* Zn$_2$Pb$_4$SeTe$_5$ [Pm]: DFT-PBE (remark: doubtful) hole effective mass (harmonic mean over directions) 0.534 m_0
* TiHfPb$_2$O$_6$ [I4mm], -1% equibiaxial strain in (100): DFT (r2SCAN) hole effective mass (harmonic mean over directions) 0.518 m_0, total energy per atom referenced to zero strain 2.359 meV/atom, half-trace of the in-plane stress tensor (compression negative) -2.609 GPa
* In$_2$Sc$_3$YN$_6$ [Pmm2]: DFT-PBE (remark: doubtful) hole effective mass (harmonic mean over directions) 0.504 m_0
* hexagonal GaInO$_3$, -1% equibiaxial strain in (0001): DFT-PBEsol (remark: doubtful) hole effective mass (harmonic mean over directions) 1.686 m_0
* orthorhombic BaCaZr2O6 [Imm2, orthorhombic]: RPBE (remark: doubtful) hole effective mass (harmonic mean over directions) 2.381 m_0
* GaScMgO$_4$ [R3m], +0.8% equibiaxial strain in (0001): DFT-PBEsol hole effective mass (harmonic mean over directions) 1.418 m_0, total energy per atom referenced to zero strain 1.255 meV/atom, half-trace of the in-plane stress tensor (compression negative) 2.240 GPa
* KCoO4 [I41/a]: DFT-PBE (remark: doubtful) hole effective mass (harmonic mean over directions) 5.913 m_0, max. atomic spin moment m$_s$ 0.890 μB
* MoSeTe [R3m]: PW91 hole effective mass (harmonic mean over directions) 1.032 m_0
* NaCO2 [P21/c], +0.5% uniaxial strain along [010]: WC (remark: doubtful) hole effective mass (harmonic mean over directions) 5.657 m_0
* MnBr2 [C2/m], +1.6% biaxial strain in the (001) plane: DFT (LDA) (remark: doubtful) hole effective mass (harmonic mean over directions) 1.483 m_0
* ordered Ga$_{0.5}$Al$_{0.5}$N [P3m1], +0.75% equibiaxial strain in (11$\bar{2}$0): DFT (LDA) hole effective mass (harmonic mean over directions) 0.653 m_0, total energy per atom referenced to zero strain 1.569 meV/atom, half-trace of the in-plane stress tensor (compression negative) 3.110 GPa
* Pb$_6$SSe$_2$Te$_3$ [C2/m]: DFT (LDA) (remark: doubtful) hole effective mass (harmonic mean over directions) 0.124 m_0
* wolframite-type gallium orthotantalate: DFT-PBEsol (remark: doubtful) hole effective mass (harmonic mean over directions) 2.068 m_0
* WSnO$_5$ [Pmn2$_1$], +3% uniaxial deformation along [100], cell otherwise fixed: DFT-PBE hole effective mass (harmonic mean over directions) 2.454 m_0, total energy per atom referenced to zero strain 10.96 meV/atom, σ$_{uniaxial}$ (tensile > 0) 8.069 GPa
* SnGeSb$_4$Te$_8$, 2D sheet, -1% uniaxial strain along the shortest lattice vector: rev-vdW-DF2 hole effective mass (harmonic mean over directions) 0.405 m_0
* Sr2HfZrO6 [P4/m]: DFT-PBEsol hole effective mass (harmonic mean over directions) 1.218 m_0, arithmetic mean of the Voigt and Reuss shear moduli 99.63 GPa, Hill-averaged Young's modulus 247.6 GPa, elastic stiffness constant C$_{11}$ 254.2 GPa, elastic stiffness constant C$_{12}$ 94.43 GPa
* NbInC$_2$ [P6$_3$mc]: DFT-PBE hole effective mass (harmonic mean over directions) 0.697 m_0
* CaH2O2 [P-3m1], -0.75% biaxial strain in the (0001) plane: PBE+D3(BJ) hole effective mass (harmonic mean over directions) 1.248 m_0, total energy per atom referenced to zero strain 0.698 meV/atom, half-trace of the in-plane stress tensor (compression negative) -1.011 GPa
* Mg$_2$PBr [R3m], -3% equibiaxial strain in (11$\bar{2}$0): GLLB-SC (remark: doubtful) hole effective mass (harmonic mean over directions) 0.554 m_0
* Bi$_2$Te$_2$Se, 2D sheet: WC hole effective mass (harmonic mean over directions) 0.325 m_0
* Ba3ZrTi2O9 [Amm2]: DFT-PBEsol (remark: doubtful) hole effective mass (harmonic mean over directions) 1.390 m_0
* La2S2Te [I4/mmm]: PBE+D3 hole effective mass (harmonic mean over directions) 0.360 m_0
* Zn$_2$CdCaO$_4$ [Amm2], +3% equibiaxial strain in (010): vdW-DF-C09 hole effective mass (harmonic mean over directions) 0.528 m_0, total energy per atom referenced to zero strain 13.82 meV/atom, half-trace of the in-plane stress tensor (compression negative) 5.080 GPa
* YScGa4N6 [Cm], +1.6% biaxial strain in the (100) plane: DFT-PBEsol hole effective mass (harmonic mean over directions) 1.333 m_0, total energy per atom referenced to zero strain 4.332 meV/atom, half-trace of the in-plane stress tensor (compression negative) 3.487 GPa